Computed values

conversion of adsorbed RuO₃(OH) and adsorbed hydrogen into adsorbed RuO₃ and adsorbed H₂O on Al/Ru-terminated RuAl(110) / RPBE//rev-vdW-DF2 (remark: this method puts whole depositions too far uphill) / reaction energy with each species adsorbed separately: 0.34 eV